Compound  Symmetry  Case  Method  Workfunction [eV]
Mg3Y3CuSi2(10-10) surface  P-62m, no. 189  6.2 Å film  PBEsol  3.11
IrCu  -  (100) film, about 11 Å thick ({111} on the underlying cubic axes), with Ag for the outermost Cu  LDA  5.44